Calculated properties

[r2SCAN+rVV10] TlI-type thallium bromide, nanosheet, 1L: ionization potential = 5.5 eV